Q: What does rev-vdW-DF2//r2SCAN+rVV10 give for the reaction PH3(g) + H* → PH2* + H2(g) (exchange with a surface group; the two bonds swap partners) at a surface Si atom on H-covered Si(001)-2×1, strained by +3.0% in its plane (2.51 nm² surface cell) (remark: not checked against measurements)?
A: The Ea (relative to the adsorbed state) is 2.07 eV, the transition state energy with respect to the isolated reactants is 1.83 eV, the backward barrier from the adsorbed products is 2.17 eV and the Ea,overall incl. desorption (largest energy increase from any state to a later one) is 2.07 eV.

Q: What does r2SCAN+rVV10 give for the reaction Zn-O-H* + HfCl4 → Zn-O-HfCl3* + HCl (next cycle's ligand exchange; following O-H* + ZnMe2 → O-ZnMe* + CH4 and then O-ZnMe* + H2O → O-Zn(OH)* + CH4; the grafted Zn is bonded to one O and one OH of the surface) on α-cristobalite SiO2(101) with 4.9 single silanols per nm² (1.63 nm² cell) (remark: this method missed its lab check on barriers)?
A: The Ea (relative to the adsorbed state) is 1.34 eV, the transition state energy with respect to the isolated reactants is -0.63 eV, the backward barrier from the adsorbed products is 0.05 eV and the Ea,overall incl. desorption (largest energy increase from any state to a later one) is 1.63 eV.

Q: What does rev-vdW-DF2//r2SCAN+rVV10 give for the reaction C5H9O2* + H* → C4H10 + CO2* at a full inhibitor layer of pivalic acid (bound by tBuCOOH + NH2* → C5H9O2* + NH3; 3.4 per nm²) on amorphous Si3N4 with 4.3 NH2 and 4.3 NH per nm² (1.16 nm² cell) (remark: r2SCAN+rVV10 missed its lab check on layers' densities and losses; a higher saddle may lie on the way; an unconfirmed saddle; its edge-sharing tetrahedra may be unusually reactive; one patch of a glass that a learned potential made; the product isn't quite the equation's; the saddle may be that of another motion; the slab has a lower form)?
A: The activation energy Ea is 4.12 eV.

Task: estimate the r2SCAN+rVV10 result for the reaction Ge (adatom) + Si (top layer) → Ge (top layer) + Si (adatom) (an adatom's exchange into the top layer) on clean, fully strained Si₀.₅Ge₀.₅(001)-2×1, lattice-matched in plane to Si (strain −2.0%) (2.36 nm² surface cell) (remark: not checked against measurements; one random arrangement of the alloy).
Answer: barrier height 1.17 eV and reverse activation energy 0.88 eV